| Compound | Space group | Case | Functional | Result |
|---|---|---|---|---|
| BaCd2AuZn | I4mm | - | r2SCAN meta-GGA | c-axis resistivity–mean free path product 16.16 10⁻¹⁶ Ω m² |
| Y3Ni2Cu | P4/mmm | - | HSE06 hybrid DFT | B0 79 GPa |
| In2MgSeS3 | P1 | - | r2SCAN+D3(BJ) | electron band mass 0.25 m0 |
| AlTa3C2 | P6_3/mmc | under uniaxial strain of +1.5% in the [0001] direction, other dimensions fixed | DFT (PBEsol) | density of states within about 0.4 eV of the Fermi energy 0.192 states/eV per atom; E_strain 3.513 meV/atom; uniaxial normal stress (compression negative) 5.692 GPa |